| Formula | Space group | Case | Theory | Magnetic moment [μB/atom] |
|---|---|---|---|---|
| V3PO7 | R3m, no. 160 | (11-20) slab, 8.0 Å film | HISS | 0.55 |